First-principles data

Calculations on a neutral O vacancy (next to 3 Cd, 1 Mg and 2 Zn) in MgCd2ZnO4 (space group P2/m) (32-atom cell, from the pure elements) with r2SCAN+D3(BJ) yield a defect formation energy of 3.73 eV.

With GGA-PBEsol, we obtain for neutral Rh on the Sb site in trigonal zirconium rhodium antimonide (Zr6RhSb2) (space group P31m, trigonal) (27-atom simulation cell, with respect to the elemental phases) a defect formation energy of 1.73 eV.

With GGA-PBEsol, we obtain for a neutral S vacancy (site 6 of 6) in Hg5ZnS6 (space group P3m1) (36-atom cell, from the pure elements) a defect formation energy of 1.35 eV.

Calculations on a neutral W vacancy defect in trigonal NbWSi2C4 (space group P3m1, trigonal) (32-atom simulation cell, with respect to the elemental phases) with vdW-DF-C09 (remark: doubtful: it includes the strain energy of another functional's geometry) yield a defect formation energy of 2.64 eV.

With GGA-PBEsol, we obtain for neutral Ge on the Ni site in hexagonal strontium nickel germanide (SrNi2Ge) (space group P6_3/mmc, hexagonal) (32-atom simulation cell, with respect to the elemental phases) a defect formation energy of 0.14 eV.

Calculations on a neutral Nb vacancy (next to 6 Mo, 6 Nb and 2 W) in Nb5W2Mo5 (space group C2/m) (36-atom cell, from the pure elements) with GGA-PBEsol yield a defect formation energy of 4.10 eV.

With MS-B86bl, we obtain for a neutral Ir vacancy defect (next to 8 Ir and 4 Rh) in tetragonal intermetallic Ir3Rh2 (space group I4/mmm, tetragonal) (25-atom supercell, Rh-rich conditions) (remark: doubtful: it includes the strain energy of another functional's geometry) a defect formation energy of 1.95 eV.

Calculations on a neutral F interstitial in NaSnGaF6 (space group P312) (27-atom cell, from the pure elements) with GGA-PBEsol yield a defect formation energy of -1.07 eV.

Calculations on a neutral interstitial C atom in tetragonal intermetallic HfZr4Ag (space group P4/mmm, tetragonal) (24-atom simulation cell, with respect to the elemental phases) with GGA-PBEsol yield a defect formation energy of -1.58 eV.

Calculations on a neutral B vacancy defect in hexagonal niobium indium gallium boride (Nb4InGaB2) (space group P-6m2, hexagonal) (32-atom simulation cell, with respect to the elemental phases) with GGA-PBEsol yield a defect formation energy of 3.22 eV.

Calculations on a neutral Se vacancy defect in tetragonal manganese bismuth selenide (MnBi2Se4) (space group I4_1/amd, tetragonal) (28-atom simulation cell, with respect to the elemental phases) with HSE06 hybrid DFT (remark: doubtful: it includes the strain energy of another functional's geometry) yield a defect formation energy of 1.76 eV.

With MACE-MPA-0+D3(BJ) (machine-learned potential), we obtain for a neutral Ge vacancy defect in rhombohedral chromium ruthenium iron germanide (CrRuFeGe) (space group R3m, rhombohedral) (32-atom simulation cell, with respect to the elemental phases) a defect formation energy of 2.61 eV.